CeCrOsO6 (Pna21) was studied in r²SCAN+U, where its maximum local magnetic moment equals 2.25 μB and its magnetisation μ_0M equals 0.00 T.